r²SCAN+rVV10 predicts that Rb<sub>2</sub>NaRuBr<sub>6</sub> (C2/m) (remark: the magnetic order is undecided) has a net magnetic moment μ of 0.00 μB per atom. r²SCAN+rVV10 predicts that LaGaSi (I4<sub>1</sub>md) has a net magnetic moment μ of 0.00 μB per atom. r²SCAN+rVV10 predicts that ordered InSb<sub>0.25</sub>As<sub>0.25</sub>P<sub>0.5</sub> (I-4) has a net magnetic moment μ of 0.00 μB per atom. HSE06 gives Sr<sub>2</sub>SiO<sub>4</sub> (distrontium silicate) (Pnma) a net magnetic moment μ of 0.00 μB per atom. r2SCAN predicts that Mg<sub>3</sub>Ni<sub>20</sub>As<sub>6</sub> (Fm-3m) has a net magnetic moment μ of 0.00 μB per atom. r2SCAN gives Sc6Nb2C7H (Fm-3m) a net magnetic moment μ of 0.00 μB per atom. r2SCAN gives MgRe<sub>2</sub>N<sub>4</sub> (Cmm2) a net magnetic moment μ of 0.00 μB per atom. r²SCAN+rVV10 gives Ag<sub>3</sub>InF<sub>6</sub> (R-3) a net magnetic moment μ of 0.00 μB per atom.